DFT results

When a surface W atom (bonded to 10 W, and to S of the adsorbate; 0.1 Å above the adsorbate-free surface's top heavy atom; one of 2 alike) beside intact adsorbed HexSH on uncovered (110) face of tungsten (adsorbate coverage of 0.88 per nm²) is calculated with r²SCAN on r²SCAN+rVV10 geometries (remark: at best metastable, as a reacted form is lower), the Bader charge of W (ground state) is 0.13 e and the Bader charge of W (with the core hole, counting its charge) is -0.46 e.

When the O-H pair (O_Se–H_i) in 2H-tungsten diselenide (2H polytype, experimental lattice constants, charge state +1) is calculated with r2SCAN, the Bader charge of W (mean over 3 atoms 2.5 Å from the defect's centre) is 1.20 e, the Bader charge of Se (mean over 6 atoms 3.2 Å from the defect's centre) is -0.55 e, the Bader charge of Se (one atom 3.3 Å from the defect's centre) is -0.53 e, the Bader charge of Se (mean over 3 atoms 3.7 Å from the defect's centre) is -0.57 e, the Bader charge of W (one atom 4.1 Å from the defect's centre) is 1.09 e and the Bader charge of Se (mean over 4 atoms 4.6 Å from the defect's centre) is -0.52 e.